Simulation summary

Within r2SCAN+D4, (Cl3)(AsF6) (P2/c) is found to have a net magnetic moment of 0.00 μB/atom.
Within r2SCAN, La2Lu2IrAu3 (Pm, #6) is found to have a shear modulus of 21 GPa and a Young's modulus of 58 GPa.
CsCuP2S6 (C2) was studied in HSE06, where its calculated least direct gap equals 2.58 eV.
KMo3Te3 (P6_3/m, #176) was studied in r2SCAN+rVV10, where its formation energy equals -0.57 eV/atom.